Calculated properties

With r²SCAN, we obtain for CaCuScSeS2 in Cmcm a hole polaron mass of 1.2 m_e.
Calculations on BaSrCa2Se4 in P2/m with r²SCAN+rVV10 and r²SCAN yield a hole polaron mass of 0.95 m_e.
Calculations on ordered Mg0.5Zn0.5Se in Pmn2_1 with r²SCAN+rVV10 and r²SCAN yield a hole polaron mass of 1.0 m_e.
With r²SCAN+rVV10 and r²SCAN, we obtain for BaY2Se4 in Pnma a hole polaron mass of 1.1 m_e.